Re3B4 in #194 by r2SCAN meta-GGA => formation energy -0.41 eV per atom
Pd4GaAl4 in #116 by r2SCAN meta-GGA => density 6.70 g/cm³, energy above competing phases 260 meV/atom, cohesive energy 4.30 eV/atom, states at Fermi level 0.32 per eV per atom
HfRuTe in #216 by r2SCAN meta-GGA => bulk modulus 157 GPa
Co8Ga7Ge5 in P1 by r2SCAN meta-GGA => bulk modulus 135 GPa
CsPt2In3 in #129 by r²SCAN+rVV10 => formation energy -0.47 eV per atom
Sr5LaV2O7N3 in #4 by r2SCAN meta-GGA => formation energy -2.51 eV per atom
Sc2WRe5N12 in #38 by r2SCAN meta-GGA => shear modulus 139 GPa, Young's modulus 343 GPa
Sr2Ti2As2OF2 in #139 by r2SCAN meta-GGA => shear modulus 49 GPa, Young's modulus 122 GPa
NaRaBiTe3 in Cmcm by r²SCAN+rVV10 => net magnetic moment 0.00 μB per atom
Ba8Bi2O11(100) surface in #14 by r2SCAN meta-GGA => adsorption energy of H by r2SCAN 0.34 eV
VMo9As8 in #83 by DFT (PBEsol) => density 8.53 g/cm³, energy above competing phases -12 meV/atom, states at Fermi level 0.44 per eV per atom
LaRh2Si2(104) surface in #139 by r2SCAN meta-GGA => surface energy 1.46 J/m²
Rb2Nb40Sb11Te4I2 in Imm2 by r²SCAN+rVV10 => elongation of the equilibrium shape 1, flatness of the equilibrium shape 12.30, share of the equilibrium shape on its main form of face 87 %, mean surface energy of the equilibrium shape 0.34 J/m², sphericity of the equilibrium shape 0.39
OsC2O2IBr in #9 by r²SCAN+rVV10 => volume 20.6 Å³ per atom
barium ruthenate (BaRuO3) in #143 by r2SCAN meta-GGA => mean surface energy of the equilibrium shape 0.75 J/m², flatness of the equilibrium shape 1
Ca3ZnO in Pm-3m by r2SCAN meta-GGA => surface energy of the lowest termination of the easiest face 0.68 J/m², work function of the lowest termination of the easiest face 2.75 eV